DD-RSH-CAM with spin-orbit coupling predicts that tetragonal Cu2SiTe4Zn (I-4, No. 82) has a calculated DD-RSH-CAM minimum direct gap minus fundamental gap of 0.22 eV.
r2SCAN+rVV10 gives the (011) surface of MoNi3 (Pmmn) (no spin) a γ_surf of 3.1 J/m2.
r2SCAN+rVV10 predicts that orthorhombic AsHfS (Immm, No. 71) has a compression modulus of 117 GPa.
r2SCAN+rVV10 gives a (001) slab of orthorhombic IK3Se (Pnma, No. 62) a γ_surf of 0.3 J/m2.
HSE06+D3 gives tetragonal CuHgSe2 (I-42d, No. 122) an E_form of -0.1 eV per atom.
r²SCAN predicts that hexagonal Bi3Rh2 (P63/mmc, No. 194) has a V/N of 23 Å³ per atom.
r²SCAN gives a (11-20) slab of rhombohedral Al3Hf2Zn (R-3m, No. 166) a WF of 4.3 eV.
the study of adsorption in HSE06 (starting from r2SCAN+rVV10's structures) predicts that the (110) surface of Al2SiTe (I-42d) has a hydrogen adsorption energy calculated with the HSE06 hybrid functional of -0.13 eV.
GGA-PBEsol gives the (103) surface of Fe3AlSi2 (P4/mmm) (no spin) a γ_surf of 2.5 J/m2.
GGA-PBEsol predicts that orthorhombic NbRe (Cmmm, No. 65) has an E_form of -0.2 eV per atom.
r2SCANh gives tetragonal EuMnO4Sr (I4mm, No. 107) a V/N of 13 Å³ per atom.
r²SCAN gives tetragonal CuFSSr (P4/nmm, No. 129) a density ρ of 5.01 g/cm^3, a ΔE vs. competing phases of -17 meV/atom and a cohesive energy E_c of 4.69 eV per atom.
r²SCAN predicts that interstitial He in Ni9GaB8 (Cmcm) has a binding energy (BE) of one additional He atom of -3.53 eV, an effective volume of one added helium atom of 7.9 Å³ and a M_tot(host cell + one He atom) − M_tot(host cell) of 0.00 Bohr magnetons.
r²SCAN predicts that rhombohedral N2YZr (R-3m, No. 166) has an elastic shear modulus of 156 GPa and a Young's modulus E of 378 GPa.
r²SCAN gives the (11-20) surface of TaRu5 (P-62m) a γ_surf of 2.7 J/m2.
r²SCAN predicts that monoclinic La2MnO6Ti (P21/c, No. 14) has a compression modulus of 160 GPa.
r2SCAN+rVV10 gives a (001) slab of monoclinic Bi3Pt2Sb (P21, No. 4) a γ_surf of 0.9 J/m2.
r²SCAN predicts that tetragonal Be4Cd3MoP16Sn8 (I-4, No. 82) has a largest atomic magnetic moment of 1.92 Bohr magnetons and a saturation magnetisation μ_0M_s of 0.06 T.
r²SCAN gives trigonal Ba24MoO36Zr5 (P-3, No. 147) a compression modulus of 84 GPa.
DD-r2SCANH gives orthorhombic LiP3Si3 (Pbam, No. 55) a calculated band gap of 1.4 eV.
r2SCAN+rVV10 predicts that the (010) surface of Ba2YInSe5 (Cmc21) has an ionisation energy of 5.4 eV.
r²SCAN gives the point defect Zn(i) in rhombohedral IrO12Sc6 (R-3, No. 148) a binding energy (BE) of one additional Zn atom of 0.73 eV, a voltage on addition of one Zn atom of 0.36 V, an effective volume of one added zinc atom of 7.2 Å³ and a M_tot(host cell + one Zn atom) − M_tot(host cell) of 0.00 Bohr magnetons.
r²SCAN gives the point defect Ag(i) in monoclinic Al2Ge2O8Sr (C2/c, No. 15) a binding energy (BE) of one additional Ag atom of -3.30 eV, an effective volume of one added silver atom of 7.6 Å³ and a M_tot(host cell + one Ag atom) − M_tot(host cell) of 0.00 Bohr magnetons.
r2SCAN+rVV10 gives tetragonal Cd2P4SiSn (I-4, No. 82) an elastic shear modulus of 36 GPa and a Young's modulus E of 92 GPa.